Computed values

Crystal, Symmetry, Method, B_0 [GPa]
Li2MnTe2, "P-3m1, trigonal", r²SCAN, 38
Mg3Ru2, "P4/mbm, tetragonal", r²SCAN, 87
B3ReSc2, "Cmcm, orthorhombic", r²SCAN, 176
Cs2HfNO3Sc, "P21/m, monoclinic", r2SCAN+rVV10, 60
C3Mo2Ta, "P63/mmc, hexagonal", GGA-PBEsol, 359
hexagonal BRh, -, r2SCAN+rVV10, 301
Tb6Mg23, Fm-3m, r²SCAN, 44
K2Mo2O7, "P-1, triclinic", r²SCAN, 33
Ag3Cs2Cu3Ge8S24Si6, "R3, rhombohedral", r2SCAN+rVV10, 33
C8Hf9O2, "R-3m, rhombohedral", GGA-PBEsol, 194
Ga10Mg3P16Sn3, "P-43n, cubic", r²SCAN, 77
BPd2Pt, "C2/c, monoclinic", r²SCAN, 204